{"compound": "Ti-Mo-Pb compound Ti3MoPb2", "space_group": "Cmmm", "method": "SevenNet-l3i5 (machine-learned potential)", "bulk modulus [GPa]": 88}
{"compound": "Zr-Cu-Cd compound ZrCu4Cd", "space_group": "F-43m", "method": "PBEsol", "bulk modulus [GPa]": 147}
{"compound": "barium ruthenium zinc nitride Ba2RuZnN", "space_group": "P4/mmm", "method": "r2SCAN", "bulk modulus [GPa]": 60}
{"compound": "rock-salt uranium arsenide", "method": "r2SCAN", "remark": "doubtful", "bulk modulus [GPa]": 71, "experiment": "bulk modulus 90 GPa"}
{"compound": "strontium ruthenium sulfide SrRuS3", "space_group": "Pnma", "method": "r2SCAN", "remark": "doubtful", "bulk modulus [GPa]": 84}
{"compound": "Au9AgIn2", "space_group": "I4/mmm", "system": "I4/mmm order with 67% unlike pairs", "method": "SevenNet-0 (machine-learned potential)", "bulk modulus [GPa]": 115}
{"compound": "InCdCrBr6", "space_group": "P312", "method": "SevenNet-l3i5 (machine-learned potential)", "bulk modulus [GPa]": 15}
{"compound": "Rh-In compound RhIn2", "space_group": "Fmmm", "method": "PET-OMat-S (machine-learned potential)", "bulk modulus [GPa]": 88}